Simulation summary

When RhZn (Pm-3m) is calculated with r2SCAN, the theoretical density is 10.48 g cm⁻³, the energy relative to competing phases is -41 meV per atom, the atomisation energy per atom is 3.87 eV/atom and the D(EF) is 0.47 per eV per atom. When the Zn2GaS3I (001) surface (Pnma, No. 62) is calculated with r2SCAN+rVV10, the surface energy γ is 0.20 J/m^2. We ran r2SCAN on Zr3Ti2Si3 (Pnma, No. 62) and found that its volume is 18.0 Å³ per atom. When the (110) surface of Y5Ni10Al2 (Cm) (no spin) is calculated with r2SCAN, the surface energy γ is 1.67 J/m^2. We ran r2SCAN+D4 on GaThSe3 (R-3) and found that its volume is 29.7 Å³ per atom. We ran r2SCAN+rVV10 on Cs2LiAlAs2 (P-4m2) and found that its net spin moment is 0.00 μB per atom. We ran HSE06 on Hg8Cd7PdO16 (P-1, No. 2) and found that its ΔHf is -0.63 eV/atom. We ran r2SCAN on La2HfN2S2 (I4_1/acd, No. 142) and found that its modulus of rigidity (G) is 63 GPa and its elastic modulus is 158 GPa. We ran r2SCAN on the LaRhAsO (102) surface (P4/nmm, No. 129) and found that its r2SCAN energy change on adsorption of H2 without dissociation is -0.11 eV. We ran r2SCANh on In16Mo7SeO48 (Cmmm, No. 65) and found that its ΔHf is -1.79 eV/atom. Measurements on SbF3 (Ama2) find a formation enthalpy of -916 kJ/mol (298 K). We ran HSE06+D3 on antimony trifluoride (SbF3) (Ama2, No. 40) and found that its ΔHf is -2.36 eV/atom. When LaY7N8 (Fm-3m) is calculated with HSE06, the bulk modulus K at the HSE06 level is 166 GPa, the shear modulus (HSE06) is 120 GPa and the HSE06 Young's modulus is 289 GPa.